Computed values

orthorhombic AuSbSn8 in C222 by PET-OMAD-S (machine-learned potential) (remark: without LO-TO splitting) -> highest phonon wavenumber at q = 0 (without LO–TO splitting) 135 cm^-1
orthorhombic CdNaSb in Pnma, -0.8% (001) biaxial strain by MACE-MPA-0 (machine-learned potential) (remark: without LO-TO splitting) -> highest phonon wavenumber at q = 0 (without LO–TO splitting) 138 cm^-1
monoclinic ordered HfTa1.5Nb0.5C3 in Cm by MACE-MPA-0 (machine-learned potential) (remark: without LO-TO splitting) -> highest phonon wavenumber at q = 0 (without LO–TO splitting) 726 cm^-1
trigonal ordered MgS0.5Se0.25Te0.25 in P3m1 by SevenNet-0+D3(BJ) (machine-learned potential) (remark: without LO-TO splitting) -> highest phonon wavenumber at q = 0 (without LO–TO splitting) 369 cm^-1
tetragonal BaO6PbSn2 in P4/mmm by PBEsol (remark: without LO-TO splitting) -> highest phonon wavenumber at q = 0 (without LO–TO splitting) 716 cm^-1
tetragonal AlN4Sc2Y in I4/mmm by PET-MAD-S 1.6 (machine-learned potential) (remark: without LO-TO splitting) -> highest phonon wavenumber at q = 0 (without LO–TO splitting) 549 cm^-1
orthorhombic N3NbTaTi in Pmm2 by PET-MAD-S 1.6 (machine-learned potential) (remark: without LO-TO splitting) -> highest phonon wavenumber at q = 0 (without LO–TO splitting) 712 cm^-1
rhombohedral Cr3O6Ti in R3 by MACE-MPA-0 (machine-learned potential) (remark: without LO-TO splitting) -> highest phonon wavenumber at q = 0 (without LO–TO splitting) 562 cm^-1